Computed values

rutile SnO2 (space group P42/mnm), Cr on Sn's site, net spin 2 μB at charge 0 and 3 μB at charge -1 by DD-r2SCAN + one-dimensional multiphonon theory with HSE06 coupling (remark: from an extrapolated curve; other routes probably dominate; such values missed their lab check badly, and real capture can be far faster) → hole capture cross section by direct multiphonon emission at 300 K for the defect in charge state -1 6.5e-16 cm²
IGZO (space group P2/m, no. 10), In vacancy, cation-ordered model, 6-fold O-coordinated In site, mean neighbour distance 2.19 Å, spin moment 1 μB at charge 0 and 2 μB at charge -1, higher-energy local minimum at charge 0 by HISS + one-dimensional multiphonon theory with HSE06 coupling (remark: may be a broken-symmetry spin state; one charge is never the lowest (negative U); the carrier's state changes on the way, so the curve is extrapolated; from an extrapolated curve; such values missed their lab check badly, and real capture can be far faster) → σ_n (direct multiphonon, 300 K, q = 0) 2.7e-19 cm²
rutile titania (space group P42/mnm, no. 136), Ir on the Ti site, net magnetization 3 μB (q = +2), 2 μB (q = +1) by HISS + one-dimensional multiphonon theory with HSE06 coupling (remark: depends on the cell's size; other routes probably dominate; such values missed their lab check badly, and real capture can be far faster) → σ_n (direct multiphonon, 300 K, q = +2) 1.3e-23 cm²
zinc-blende Si0.5Ge0.5, Ga-H pair (Ga_Si–H_i), atomically ordered alloy, net magnetization 1 μB/cell (q = -1), 0 μB/cell (q = -2), metastable structure at q = -1 by DD-r2SCAN + one-dimensional multiphonon theory with HSE06 coupling (remark: one charge is never the lowest (negative U); the pair isn't bound at some charges; depends on the cell's size; other routes probably dominate; such values missed their lab check badly, and real capture can be far faster) → σ_n (direct multiphonon, 300 K, q = -1) 3.5e-23 cm²
rutile germanium oxide, Au on the Ge site, net spin moment: 0 μB for charge +1, 1 μB for charge 0, metastable defect configuration for charge 0 by DD-r2SCAN + one-dimensional multiphonon theory with HSE06 coupling (remark: the carrier changes its orbital on the way; from an extrapolated curve; other routes probably dominate; such values missed their lab check badly, and real capture can be far faster) → σ_n (direct multiphonon, 300 K, q = +1) 4e-18 cm²
wurtzite gallium(III) nitride, Be-Ca pair (Be_Ga–Ca_Ga), net magnetization 1 μB (q = +1), 0 μB (q = 0) by r2SCAN + one-dimensional multiphonon theory with HSE06 coupling (remark: one charge would lose its carrier to a band; other routes probably dominate; such values missed their lab check badly, and real capture can be far faster) → σ_n (direct multiphonon, 300 K, q = +1) 4.4e-20 cm²
alpha-quartz silicon dioxide, C-vacancy pair (C_Si–V_O), net spin moment: 1 μB for charge +1, 0 μB for charge 0, metastable defect configuration for charge 0 by HISS + one-dimensional multiphonon theory with HSE06 coupling (remark: one charge is never the lowest (negative U); one vibration describes it poorly; from an extrapolated curve; other routes probably dominate; such values missed their lab check badly, and real capture can be far faster) → hole capture cross section by direct multiphonon emission at 300 K for the defect in charge state 0 2.8e-15 cm²
beta-silicon nitride, Mg-H pair (Mg_Si–H_i), net magnetization 1 μB (q = -2), 0 μB (q = -3) by HISS + one-dimensional multiphonon theory with HSE06 coupling (remark: one charge is never the lowest (negative U); it has rearranged away from the named sites; the pair isn't bound at some charges; one vibration describes it poorly; the repulsion is overstated; depends on where the coupling is taken; such values missed their lab check badly, and real capture can be far faster) → σ_n (direct multiphonon, 300 K, q = -2) 2.9e-21 cm²
boron nitride (space group F-43m, no. 216), Fe on the B site, net spin moment: 4 μB for charge +1, 5 μB for charge 0, metastable defect configuration for charge +1 by r2SCAN + one-dimensional multiphonon theory with HSE06 coupling (remark: a lower electronic state was found; from an extrapolated curve; such values missed their lab check badly, and real capture can be far faster) → hole capture cross section by direct multiphonon emission at 300 K for the defect in charge state 0 1.4e-14 cm²
β-gallia, H-O pair (H_i–O_i), net spin moment: 1 μB for charge 0, 0 μB for charge -1, metastable defect configuration for charge 0 by DD-r2SCAN + one-dimensional multiphonon theory with HSE06 coupling (remark: one charge is never the lowest (negative U); the carrier changes its orbital on the way; such values missed their lab check badly, and real capture can be far faster) → σ_n (direct multiphonon, 300 K, q = 0) 1.5e-15 cm²
zinc-blende gallium(III) phosphide (space group F-43m, no. 216), Rh on the Ga site, net spin moment: 2 μB for charge 0, 3 μB for charge -1, metastable defect configuration for charge 0 by HSE06 + one-dimensional multiphonon theory (remark: from an extrapolated curve; other routes probably dominate; such values missed their lab check badly, and real capture can be far faster) → hole capture cross section by direct multiphonon emission at 300 K for the defect in charge state -1 2.2e-22 cm², hole capture cross section by direct multiphonon emission at 150 K for the defect in charge state -1 1.2e-24 cm², hole capture cross section by direct multiphonon emission at 450 K for the defect in charge state -1 1.1e-20 cm², hole capture coefficient C_p at 300 K by direct multiphonon capture, initial charge state -1 3.1e-15 cm³/s, E_a of the hole-capture cross-section σ_p(T) around 300 K (initial charge state q = -1) 0.24 eV
monoclinic HfO2 (space group P21/c), Ti on Hf's site next to a vacancy of O, on the O site with 3 Hf neighbours at a mean 2.08 Å, net spin 2 μB at charge 0 and 1 μB at charge -1, in a metastable form at charge -1 by r2SCAN + one-dimensional multiphonon theory with HSE06 coupling (remark: the spin is unsure; such values missed their lab check badly, and real capture can be far faster) → σ_n (direct multiphonon, 300 K, q = 0) 4.1e-16 cm²
zinc-blende ZnSe, interstitial H atom, net magnetization 1 μB (q = 0), 0 μB (q = -1) by HSE06 + one-dimensional multiphonon theory (remark: one charge is never the lowest (negative U); such values missed their lab check badly, and real capture can be far faster) → σ_n (direct multiphonon, 300 K, q = 0) 3.9e-14 cm², σ_n (direct multiphonon, 150 K, q = 0) 2.3e-14 cm², σ_n (direct multiphonon, 450 K, q = 0) 4.4e-14 cm², nonradiative electron capture coefficient at 300 K, direct multiphonon emission, for a center initially in charge state 0 1.3e-06 cm³/s, activation energy of the electron capture cross-section near 300 K, charge state 0 0.01 eV
wurtzite aluminum nitride (space group P63mc, no. 186), P on the Al site, net magnetization 0 μB (q = +2), 1 μB (q = +1) by DD-r2SCAN + one-dimensional multiphonon theory with HSE06 coupling (remark: one charge is never the lowest (negative U); from an extrapolated curve; near or past the s-wave limit, so it only shows fast capture; such values missed their lab check badly, and real capture can be far faster) → σ_n (direct multiphonon, 300 K, q = +2) 1.7e-12 cm²
C (space group Fd-3m), Ir on C's site, net spin 1 μB at charge 0 and 0 μB at charge -1 by HISS + one-dimensional multiphonon theory with HSE06 coupling (remark: from an extrapolated curve; such values missed their lab check badly, and real capture can be far faster) → σ_n (direct multiphonon, 300 K, q = 0) 2.3e-20 cm²
ordered Hf0.5Zr0.5O2 (space group Pc, no. 7), Y on the Zr site, net magnetization 1 μB (q = 0), 0 μB (q = -1) by DD-r2SCAN + one-dimensional multiphonon theory with HSE06 coupling (remark: the same atoms are lower as another defect; the host also self-traps holes; from an extrapolated curve; near or past the s-wave limit, so it only shows fast capture; such values missed their lab check badly, and real capture can be far faster) → hole capture cross section by direct multiphonon emission at 300 K for the defect in charge state -1 4.6e-13 cm²